DFT results

1. H2CuFe2As2O10 (P-1, triclinic), neutral vacant O site (next to 1 H), 34-atom supercell, referenced to the pure elements: DFT (PBEsol) (remark: not the ground state; doubtful) E_f 3.2 eV
2. Mg2RuCoSb2 (C2/c), neutral Co vacancy, 24-atom cell, from the pure elements: HSE06 hybrid DFT (remark: doubtful: it includes the strain energy of another functional's geometry) E_f -0.6 eV
3. Zn11CoMg (P-1, triclinic), neutral vacant Zn site (next to 1 Co, 2 Mg and 9 Zn), 26-atom supercell, referenced to the pure elements: r2SCAN meta-GGA E_f 0.5 eV
4. Ag4Y3Ca (P4/mmm, tetragonal), neutral Y interstitial, 32-atom supercell, referenced to the pure elements: DFT-LDA (remark: doubtful: it includes the strain energy of another functional's geometry) E_f 2.0 eV
5. In2Ga3P4As (Imm2), neutral P interstitial, 30-atom cell, from the pure elements: PET-OMat-S (machine-learned potential) E_f 2.5 eV
6. ordered Hg0.4Zn0.6Te (Cm, monoclinic), neutral Te interstitial, 30-atom supercell, referenced to the pure elements: HSE06 hybrid DFT (remark: doubtful: it includes the strain energy of another functional's geometry) E_f 2.1 eV
7. ordered Cd0.375Zn0.625S0.625Se0.375 (Cm, monoclinic), neutral Cd antisite on the Zn site (site 3 of 5), 32-atom supercell, referenced to the pure elements: r2SCAN+D3(BJ)-ATM E_f 0.3 eV
8. ordered MoS1.5Te0.5 (P2/m, monoclinic), neutral H interstitial, 24-atom supercell, referenced to the pure elements: HSE06+D3(BJ) (remark: doubtful: it includes the strain energy of another functional's geometry) E_f 1.4 eV
9. elpasolite-type FeLiK2F6, neutral F interstitial, 30-atom supercell, referenced to the pure elements: r2SCAN+rVV10 (remark: doubtful: it includes the strain energy of another functional's geometry) E_f 1.2 eV
10. Ti2Pt3Pd3 (P63/mmc), neutral Pt vacancy, 48-atom cell, from the pure elements: DFT (PBEsol) E_f 2.7 eV
11. SnIn3 (Pm-3m, cubic), neutral Sn antisite on the In site, In-rich limit, 32-atom supercell: HSE06 hybrid DFT (remark: doubtful: it includes the strain energy of another functional's geometry) E_f -0.2 eV
12. CoRuVSi3 (R3m, rhombohedral), neutral H interstitial, 24-atom supercell, referenced to the pure elements: r2SCAN+SOC (remark: doubtful: it includes the strain energy of another functional's geometry) E_f 0.3 eV
13. FeNi6Ge (P4/mmm), neutral Ge vacancy, 32-atom cell, from the pure elements: BEEF-vdW (remark: doubtful: it includes the strain energy of another functional's geometry) E_f 2.1 eV
14. ordered SrAu2Ga1.5Al0.5 (P-4m2, tetragonal), neutral Ga interstitial, 30-atom supercell, referenced to the pure elements: rev-vdW-DF2 (remark: doubtful: it includes the strain energy of another functional's geometry) E_f 1.5 eV
15. Sn4Pt3La2Mg (P-4m2, tetragonal), neutral vacant Pt site (4-fold site), 30-atom supercell, referenced to the pure elements: DFT (PBEsol) E_f 2.2 eV
16. CuAuPdY3Mg3 (P3, trigonal), neutral Y interstitial, 27-atom supercell, referenced to the pure elements: DFT-LDA (remark: doubtful: it includes the strain energy of another functional's geometry) E_f 2.0 eV
17. Ti3Nb2 (I4/mmm), neutral Nb vacancy, 25-atom cell, Nb-rich: DFT (PBEsol) E_f 1.4 eV
18. Cu6MgO8 (Fm-3m, cubic), neutral O interstitial, 30-atom supercell, referenced to the pure elements: SevenNet-0 (machine-learned potential) E_f 0.8 eV
19. ordered ZnS0.625Te0.375 (Cm, monoclinic), neutral Te antisite on the S site (site 2 of 5), 32-atom supercell, referenced to the pure elements: MS-B86bl (remark: doubtful: it includes the strain energy of another functional's geometry) E_f 0.8 eV
20. Al4Sc3YN8 (Cm, monoclinic), neutral vacant N site (site 6 of 8), 48-atom supercell, referenced to the pure elements: HSE06 hybrid DFT (remark: doubtful: it includes the strain energy of another functional's geometry) E_f 4.4 eV
21. La2YSn (P4/mmm), neutral Y vacancy, 32-atom cell, from the pure elements: optB88-vdW (remark: doubtful: it includes the strain energy of another functional's geometry) E_f 1.0 eV
22. Hf5VC2N4 (P3m1), neutral N-on-C antisite (next to 3 Hf and 3 V), 48-atom cell, from the pure elements: DFT (PBEsol) (remark: doubtful: the cells may differ in a second way, such as a distortion that only some of them made, so their differences needn't come from the stated change) E_f -1.7 eV
23. Ca4PAsBr2 (P2/m), neutral He interstitial, 32-atom cell, from the pure elements: r2SCAN meta-GGA E_f 0.6 eV
24. Zn3Cd3SSe5 (P3m1, trigonal), neutral vacant Se site (site 2 of 5), 36-atom supercell, referenced to the pure elements: HSE06 hybrid DFT (remark: doubtful: it includes the strain energy of another functional's geometry) E_f 3.3 eV
25. LiK2Sb (Cmcm, orthorhombic), neutral vacant Li site, 32-atom supercell, referenced to the pure elements: HSE06 hybrid DFT (remark: doubtful: it includes the strain energy of another functional's geometry) E_f 1.7 eV
26. Ba2LaZrO6 (C2/m), neutral O vacancy (4-fold site), 30-atom cell, from the pure elements: DFT (PBEsol) E_f -0.3 eV
27. Ti2PdSi2 (C2/m), neutral Ti vacancy (site 1 of 2), 30-atom cell, from the pure elements: AM05 (remark: doubtful: it includes the strain energy of another functional's geometry) E_f 3.0 eV
28. AlBN2 (P-4m2, tetragonal), neutral B interstitial, 32-atom supercell, referenced to the pure elements: LAK (remark: doubtful: it includes the strain energy of another functional's geometry) E_f 7.6 eV
29. VZr2CN2 (P3m1, trigonal), neutral vacant N site (next to 6 Zr), 24-atom supercell, referenced to the pure elements: rSCAN (remark: doubtful: it includes the strain energy of another functional's geometry) E_f 3.5 eV
30. ordered Ge0.5Si2Sn0.5C2 (Cm, monoclinic), neutral C antisite on the Si site (4-fold site), 30-atom supercell, referenced to the pure elements: r2SCAN meta-GGA E_f 4.2 eV
31. Ta2Pd9Ga (P4/mmm), neutral Ta vacancy, 24-atom cell, from the pure elements: r2SCAN meta-GGA E_f 1.5 eV
32. Ca5Si2Bi (Fmmm, orthorhombic), neutral vacant Ca site (9-fold site), 32-atom supercell, referenced to the pure elements: DFT-LDA (remark: doubtful: it includes the strain energy of another functional's geometry) E_f 2.0 eV